compound & case & theory & remark & stable charge with the Fermi level at the VBM of monoclinic HfO2 [e] & stable charge with the Fermi level at the CBM of monoclinic HfO2 [e] \\
\hline
V_O + H near the interface of m-HfO$_2$(001) on amorphous SiO$_2$ & depth in a-SiO$_2$ = 0.6 Å, relative to interface 1 & HISS & one site in one model; shallow levels aren't counted; the passivant doesn't stay bonded at the defect; a nearby site is lower; a lower state of another sort isn't counted; includes a wider rearrangement of the stack; its rebonding leaves an atom further out short of a bond & 3 & -1 \\